{"formula": "diamond cubic elemental silicon", "case": "Tc_i defect, charge 0, spin 1/2, about D2d symmetry, nucleus: Si with 4 Si at 2.36 Å, 5.93 Å from the atom with the most spin, mean of 8 alike", "xc": "HSE", "remark": "sensitive to the k-mesh; the isotropic part lacks core polarization", "²⁹Si a_iso [MHz]": -7.66, "²⁹Si anisotropic HFCC A_aniso (A∥ = A_iso + 2A_aniso) [MHz]": -0.53}